First-principles data

[r²SCAN + SOC] monoclinic ordered SnSe₀.₂₅S₀.₇₅ (No. 6): energy separation of the spin-split valence bands = 6 meV, spin splitting of the conduction band = 15 meV
[r²SCAN+rVV10] triclinic K₃Gd(C₂O₄)₃·3H₂O (No. 2): mean Bader atomic volume of potassium = 19.5 Å³, mean Bader atomic volume of gadolinium = 13.7 Å³, mean Bader atomic volume of hydrogen = 1.9 Å³, mean Bader atomic volume of carbon = 4.9 Å³, mean Bader atomic volume of oxygen = 16.4 Å³